DFT-PBEsol predicts that a (10-10)-oriented surface of hcp Tc [P63/mmc] (thickness t = 11.8 Å) has a specific surface energy of 2.90 J/m². DFT-PBE gives a (100)-oriented surface of Ag3Cl2Br [Immm] (thickness t = 4.0 Å) a specific surface energy of 0.07 J/m². DFT-r2SCAN gives Na2MoO4 [I41/amd] an a of 6.400 angstrom and a length of lattice vector c of 9.058 angstrom. revPBE gives an In dopant on a Li site (In_{Li}) in Pd3Li [Pm-3m] (1 out of 8) (remark: doubtful: it includes the strain energy of another functional's geometry) a substitution energy E_sub of -0.42 eV. DFT-PBEsol predicts that a (001)-oriented surface of Fe [Fm-3m] (thickness t = 9.1 Å) (remark: doubtful) has a mean nearest-neighbour distance of 2.406 angstrom, a film thickness measured between the outermost atomic centers of 7.344 angstrom and a separation of the closest pair of atoms of 2.406 angstrom. DFT-PBEsol predicts that the neutral Sr vacancy (V_{Sr}) in SrZn2Sb2 [P-3m1] (30-atom supercell) has an average outward displacement of the defect's nearest neighbors of -0.113 angstrom and a largest displacement of a host atom of 0.115 angstrom. DFT-PBEsol predicts that ordered AlP0.6As0.4 [R3m] has a calculated minimum direct band gap of 2.223 eV. DFT (LDA) gives a 2D form of MoTe2 [P21/m] (number of layers: 2) (remark: doubtful) a D(E) averaged from about 0.2 eV below to about 0.2 eV above EF of 0.284 states/eV per atom. PET-OMat-S (machine-learned potential) predicts that the neutral B vacancy (V_{B}) (site 1 of 2) in Ir4ZnAlB4 [C2/m] (vs. pure elements, 30 atoms/cell) (remark: doubtful: it relaxed to a cell whose proportions differ from the given one's by over 8%) has an energy of formation of 0.51 eV. DFT-PBEsol gives ordered W0.5Mo0.5S0.5Te1.5 [Pm] (remark: doubtful: it includes the strain energy of another functional's geometry) an E_form of -0.36 eV/atom. DFT (LDA) gives ordered PtGe0.5Si0.5 [Cm] a V/N of 15.3 Å³ per atom. DFT-r2SCAN gives IrWO5 [Amm2] a calculated VBM–CBM gap of 0.00 eV. DFT (LDA) gives a (100)-oriented surface of BeAgGaS3 [P-1] (thickness t = 14.6 Å) an ionization energy of 6.44 eV. DFT (LDA) predicts that Pb substituting for Sc in a sheet of ScSbTe3 (1 in 4) (remark: doubtful) has a work function of 5.53 eV. DFT-PBEsol predicts that a Sn dopant on an In site (Sn_{In}) in ordered LiInSe0.5S1.5 [C2] (Sn doping level: 12.5%) has a calculated largest Eg near the Fermi energy of 1.312 eV and a calculated occupied-unoccupied gap of 0.000 eV. DFT-PBEsol gives a (110)-oriented surface of MnFe2Ni [P4/mmm] (thickness t = 3.4 Å) a calculated VBM–CBM gap of 0.00 eV. DFT-PBEsol gives a (110)-oriented surface of L10 FePd [P4/mmm] (thickness t = 9.4 Å) a net spin moment of 1.69 Bohr magnetons per atom. DFT-PBE gives the neutral Al vacancy (V_{Al}) in GaAlO3 [R-3] (vs. pure elements, 40 atoms/cell) (remark: doubtful: it includes the strain energy of another functional's geometry) an energy of formation of 12.18 eV. DFT-PBE gives NbAsP [Cm] an E_form of -0.61 eV/atom. HSE06@PBE predicts that inverse spinel MgGa2O4 [Imma] has a calculated largest Eg near the Fermi energy of 4.473 eV and a calculated occupied-unoccupied gap of 4.473 eV. DFT (LDA) gives a 2D form of ordered GeS0.5Se0.5 [P21/m] (layer number N = 1) an electron affinity of 3.67 eV. DFT-PBE predicts that a neutral C vacancy (site 1 of 2) in Ti3Ta3Al2C4 [P-3m1] (48-atom cell) has a D(E) averaged from about 0.4 eV below to about 0.4 eV above EF of 0.374 states/eV per atom. PET-OMAD-S (machine-learned potential) gives neutral Ge on the Si site (Ge_{Si}) in Ge5Si [P3m1] (24-atom cell, Si-rich growth conditions) an energy of formation of -0.05 eV. DFT (LDA) predicts that Pb substituting for Ga (site 1 of 2) in GaAlN2 [P3m1] (1 in 8) (remark: doubtful: it includes the strain energy of another functional's geometry) has a substitution energy E_sub of 5.16 eV.